Calculated properties

With r2SCAN+rVV10, we obtain for a neutral missing Cd atom in ordered Mg₀.₅Cd₀.₂₅Zn₀.₂₅Te (I4̄2m, #121) a ΔM_tot per vacancy of 1.94 μ_B.

Calculations on a neutral Se vacancy in delta-GaSe (P63mc) with r2SCAN+D4 yield a ΔM_tot per vacancy of 0.00 μ_B.